First-principles data

Task: estimate the DFT (r2SCAN) result for monoclinic RbAsH4 (#5).
Answer: average electron effective mass 0.48 m_0

Q: What does DFT (r2SCAN) give for tetragonal BaSrZr2O6 (#121)?
A: The average electron effective mass is 0.70 m_0.